Calculated properties

With r²SCAN+rVV10, we obtain for the reaction O-H* + HfCp(NMe2)3 → O-Hf(C5H5)(NMe2)2* + HNMe2 (HfCp(NMe2)3 = (cyclopentadienyl)tris(dimethylamido)hafnium) at a full inhibitor layer of ethanethiol (bound by EtSH + OH* → C2H5S* + H2O; 3.3 per nm²), less one molecule per cell, on a-HfO2 with a surface OH coverage of 6.7 per nm² (1.19 nm² surface unit cell) (remark: not checked against measurements; one patch of a glass that a learned potential made) an E(separated products) − E(separated reactants) of -1.15 eV.
With transition-state theory on rev-vdW-DF2//r²SCAN+rVV10, we obtain for the reaction O-H* + Mo(PhEt)2 → O-Mo(PhEt)(PhEt·H)* (Mo(PhEt)2 = bis(ethylbenzene)molybdenum) at a full inhibitor layer of acetic acid (bound by AcOH + OH* → C2H3O2* + H2O; 5.4 per nm²), less one molecule per cell, on a-Al2O3 with a surface OH coverage of 7.2 per nm² (cell footprint 1.11 nm², gas pressure set to 10 Pa) (remark: not checked against measurements; a surface atom is drawn up, over an unknown barrier; an unconfirmed saddle; one patch of a glass that a learned potential made; the product can fall back, so it assumes a further step that takes 1 s; the reference layer relaxed to a lower form; the slab has a lower form; with estimated vibrations) a log10 of the net rate per site in s⁻¹ at 150 °C, ignoring competing reactions of -36.2, a log10 of the net rate per site in s⁻¹ at 250 °C, ignoring competing reactions of -32.4 and a log10 of the net rate per site in s⁻¹ at 350 °C, ignoring competing reactions of -29.8.
With PBE0-D3(BJ)//ωB97X-D3(BJ), we obtain for the gas-phase dissociation MoO(Me-amd) → MoO + Me-amd (Me-amd: N,N'-dimethylacetamidinato) (remark: not checked against measurements) a bond strength (BDE, 0 K) of 4.48 eV.
Calculations on the reaction CH2NH2* → CHNH2* + H* on Ru/Si-terminated CsCl-type RuSi(110) with harmonic transition-state theory on RPBE//rev-vdW-DF2 yield a log10 of the forward rate coefficient in s⁻¹ at 200 °C of 4.1, a log10 of the forward rate coefficient in s⁻¹ at 300 °C of 5.6, a log10 of the forward rate coefficient in s⁻¹ at 400 °C of 6.6 and a 300 °C reverse rate constant per site at unit coverages, log10(k/s⁻¹) of 5.4.